{"formula": "rearranged form of fluorinated monoclinic HfO2(-111), with F, then modified (O replaced by 2 F: 1.5 per nm²)", "case": "recoil ejection of HfF5 from the surface, kick away from the surface along its normal, on HfF5 as a whole incl. bridging ligands, 2 Hf-O, 1 Hf-F and 5 F-Hf anchoring bonds, Hf 3.77 Å below the topmost atom, 1.31 nm² cell, 0 K", "xc": "r²SCAN", "mean Bader charge on the bonded F neighbors before the kick [e]": -0.79, "mean Bader charge on the bonded Hf neighbors before the kick [e]": 2.71, "mean Bader charge on the bonded O neighbors before the kick [e]": -1.29}